First-principles data

We ran DFT-PBEsol on RuSn5Pb3 (P-62m) and found that its B$_0$ is 57 GPa.

When the Pb$_{\mathrm{Sb}}$ defect (site 2 of 3) in AuPd$_3$La$_2$Sb$_4$ (C222, orthorhombic) (on 1 of 12 sublattice sites) is calculated with PET-OMat-S (machine-learned potential), the ΔE$_{sub}$ is 0.5 eV.

When Co$_3$Fe$_2$Mn$_2$ (Imm2, orthorhombic) is calculated with DFT-PBEsol (remark: doubtful), the net magnetic moment μ is 0.5 μB per atom.

We ran DFT (LDA) on the (100) surface of SrCu2AsSb (P4/nmm) (8.8 Å film) and found that its work function φ is 4.3 eV.

We ran PET-OMat-S (machine-learned potential) on the V$_{\mathrm{Pb}}^{0}$ defect (site 4 of 6) in SnPb$_6$SSe$_6$ (Cm, monoclinic) (pure-element reservoirs, 42-atom supercell) and found that its ΔE$_f$ is 1.3 eV.

When Se substituting for S (next to 2 As) in As2S5 (Fdd2) (1 in 30) is calculated with PBE0, the calculated largest gap near E$_F$ is 3.767 eV and the calculated electronic gap between occupied and empty levels is 3.767 eV. In the lab, undoped As2S5 (amorphous) shows an optical gap of 2.2 eV (optical absorption edge).

When Sb substituting for Ta (next to 13 Ta and 1 Te) in a sheet of Ta5Te2 (1 in 20) is calculated with optB88-vdW (remark: doubtful), the work function φ is 4.2 eV.

We ran MACE-MPA-0 (machine-learned potential) on the (110) surface of Ti2CoPd (P4/mmm) (5.9 Å film) and found that its surface energy γ is 1.8 J/m2.